First-principles data

r2SCAN gives Mn-substituted β-Ga<sub>2</sub>O<sub>3</sub> (C2/m, Mn on Ga sites, Mn/(Mn+Ga) = 8.33 at.%, 3.2×10²¹ cm⁻³) (periodic array of neutral dopants, site beside 6 O, at the undoped r2SCAN lattice, second-lowest competing form, site symmetry m) (remark: not checked against measurements) an energy relative to the preferred form with site symmetry m of 0.57 eV, a mean Mn nearest-neighbour bond length of 1.973 Å, a d<sub>min</sub>(Mn–NN) of 1.912 Å, a maximum nearest-neighbour distance of Mn of 2.037 Å, a magnitude of the Mn off-centring from the lattice site of 0.06 Å and a magnetic moment per dopant atom of 2 μ_B.

r2SCAN gives P-doped β-Ga<sub>2</sub>O<sub>3</sub> (C2/m, 1.67% of Ga sites substituted, 6.3×10²⁰ cm⁻³) (periodic array of neutral dopants, site beside 4 O, at the undoped r2SCAN lattice, a competing form, site symmetry m) (remark: not checked against measurements) an energy relative to the preferred form with site symmetry m of 0.45 eV, a mean P nearest-neighbour bond length of 1.833 Å, a d<sub>min</sub>(P–NN) of 1.624 Å, a maximum nearest-neighbour distance of P of 2.350 Å and a magnitude of the P off-centring from the lattice site of 0.28 Å.